a-Si:H with 10 at.% H (H₁₂Si₁₀₈ model), reaction Si-H + NH3 → Si-NH2 + H2 of one molecule with one Si-H bond, at one 1.51 Å bond picked for a low product, with the attacked Si bonded to 1 H and 3 Si, and the leaving H to 1 Si, before the molecule comes
functional: r2SCAN+rVV10
remark: a learned potential made the glass
Bader charge of the attacked Si: 0.36 e
Bader charge of the leaving H: -0.63 e